When an O atom (bonded to 2 In and 3 Zn; 3.65 Å from the defect) at interstitial H (charge -1; as H on metal; nearest metals In at 1.8 Å, In at 2.0 Å, In at 3.3 Å, Zn at 3.4 Å and Ga at 3.4 Å) in low-density non-crystalline InGaZnO₄ (mass density 5.53 g/cm³) is calculated with HSE06 on r²SCAN geometries (remark: such values missed their lab check; a learned potential made the glass; usually not the lowest form at this charge), the ¹⁷O C_Q is -1.63 MHz.